DFT results

* AgZnInSe$_{3}$ (010) surface (Cm), 4.1 Å film: DFT (PBEsol) EA 4.0 eV
* RaSrCdSb$_{2}$ (110) surface (Cmc2$_{1}$), 9.4 Å film: HISS EA 2.0 eV
* Ge$_{5}$Si$_{4}$C (11$\bar{2}$0) surface (R3m), 3.8 Å film: HSE06 hybrid DFT EA 4.5 eV
* HgZn$_{2}$S$_{3}$ (11$\bar{2}$0) surface (R3m), 3.9 Å film: WC EA 3.4 eV
* La2ZnCrO6 (R-3), (11-20) surface, 5.5 Å film: r2SCAN meta-GGA EA 3.4 eV
* Rb$_{3}$Cd$_{2}$Cl$_{7}$ (001) surface (I4/mmm), 13.1 Å film: HSE06 hybrid DFT EA 3.0 eV
* Pb$_{2}$Cd$_{2}$SnSe$_{5}$ (11$\bar{2}$0) surface (R$\bar{3}$m), 6.3 Å film: HSE06 hybrid DFT EA 4.3 eV
* Cs$_{2}$NiH$_{4}$ (100) surface (I4/mmm), 6.1 Å film: DFT-LDA EA 1.1 eV
* BaCrO$_{4}$ (110) surface (I4$_{1}$/amd), 5.6 Å film: SCAN+rVV10 EA 3.9 eV
* Na$_{4}$InBr$_{5}$, (100) thin film, about 14 Å thick ({310} on the underlying cubic axes), with Li for the outermost Na: DFT (PBEsol) EA 2.2 eV
* Cu2CrSe4, Ga substituting for Cu in a sheet, 1 in 8: HSE06 hybrid DFT EA 5.1 eV
* YFBr$_{2}$ (Immm), two-dimensional crystal, 1 layer: r2SCAN+D3(BJ) EA 3.5 eV
* KZn4P3 (R-3m), (11-20) surface, 4.0 Å film: r2SCAN+rVV10 EA 2.3 eV
* Mn$_{2}$Sn$_{3}$O$_{8}$ (100) surface (C2/m), 10.0 Å film: HSE06 hybrid DFT EA 3.4 eV
* zinc-blende AlAs (110) surface, 12.1 Å film: r2SCAN meta-GGA EA 4.2 eV [expt.: AlAs (F-43m): electron affinity = 3.5 eV (300 K)]
* HfPt$_{2}$S$_{6}$ (R$\bar{3}$), two-dimensional crystal, 3 layers: DFT-LDA EA 5.0 eV